First-principles data

Formula	Symmetry	System	Method	Remark	Result
fluorinated β-Ga2O3(010) with 11.6 F/nm²	-	reaction Ga(OH)3* → Ga vacancy + Ga(OH)3(g) at a top Ga atom (originally bonded to 3 F and 2 O), 1.37 nm² cell	ωB97M-V//r2SCAN+rVV10	not checked against measurements; a state may be metastable; the surface is metastable, as it has a lower form	E_des(etch product) 5.59 eV
one Ti atom on free-standing graphene with a divacancy whose 4 rim atoms are alternately substituted by N and O	-	-	RPBE on r2SCAN+rVV10 geometries	not checked against measurements; leaving the opening costs more	ΔE‡ for passage through the sheet, relative to the landing site 0.53 eV
tetragonal BaTiO3	P4mm	N on O's site, on the 2c site with 2 Ti neighbours at a mean 1.99 Å	HSE	the perfect host is probably unstable at 0 K; an unsure finite-size correction; the host's gap is unsure; not checked against measurements	(5+/4+) charge transition level above the VBM 0.74 eV; (5+/4+) charge transition level below the CBM 2.63 eV
pristine (0001) facet of Co	-	ordered monolayer of the thiol C11H24OS (R-SH → RS* + ½ H2, R = 11-hydroxyundecyl), 3.81 molecules per nm², 1 per cell	rev-vdW-DF2	this kind of calculation missed its lab check	monolayer thickness (top atom of the uncoated surface to top atom of the molecules, excluding H) 11.8 Å
one Br atom filling a single Si vacancy 0.6 Å beneath the Co/Si-terminated (100) facet of CoSi	-	Br relaxes off the site	r2SCAN+rVV10 on rescaled rev-vdW-DF2 geometries	the same calculation in rev-vdW-DF2 missed its lab check on pure metals; the slab may have a lower magnetic state	seg. energy (ref. like site at depth 4.4 Å, negative favors this site) -4.90 eV
t-ZrO2	-	substitutional C on the Zr site, with the pure elements as reservoirs	rev-vdW-DF2 with HSE06 band edges	not checked against measurements	defect formation enthalpy with the Fermi energy at midgap 8.91 eV; lowest-formation-energy charge state at midgap 0.00 e
CF2 on the bare TiN(100) surface	-	coverage 0.86 per nm², intact	r2SCAN+rVV10	-	adsorbate charge state from Bader charge analysis (net charge, electron gain negative) -0.35 e; work function shift upon adsorption 0.54 eV
AlH2(CH3CH(CH3)O) adsorption on Al-terminated Al3Ti(110)	-	-	RPBE//rev-vdW-DF2	the same calculation in rev-vdW-DF2 missed its lab check on binding energies	harmonic-oscillator adsorption free energy at 10 Pa, 200 °C -0.15 eV; harmonic-oscillator adsorption free energy at 10 Pa, 300 °C 0.14 eV; harmonic-oscillator adsorption free energy at 10 Pa, 400 °C 0.42 eV
gas-phase reaction [BaEt2]2 → 2 BaEt2	-	-	PBE0-D3(BJ)	not checked against measurements	Δ_dissH(298 K) 196.6 kJ mol⁻¹; ΔrS(298 K, 1 bar) 211 J/(mol K)
molecule of N2 occupying an interstice of an amorphous InGaZnO4 network quenched at 270 kelvin per picosecond	-	at a site beside a void where it rests at charge 0 as an N2 molecule, with N bonded to no metal, and N bonded to no metal, Fermi level at the conduction band minimum, against N2 gas	HSE	a learned potential made the glass; not checked against measurements; without dispersion; one site in one model	formation energy in charge state 0 0.24 eV
SiMe3(NMe2) adsorbed on Si(111), with one H on each top Si atom	-	coverage 0.87 per nm², intact	r2SCAN+rVV10	not checked against measurements	ΔE_ads (negative means binding) -0.38 eV
CoSi2(111) without adsorbates, its outer trilayer consisting of one Co plane between two Si planes	-	N atom (in C2H8NSi; bonded to 2 C and Si, and to Si of the surface) of reacted SiH3(NMe2) (split into C2H8NSi (on Co and Si) and H (on Co and Si)), coverage 0.91 per nm²	PBEsol ΔSCF on r2SCAN+rVV10 geometries	its lab check passed, but had no case like this; other products may be lower	binding energy Eb of the nitrogen 1s level with respect to the Fermi energy after calibration to one experimental line 399.48 eV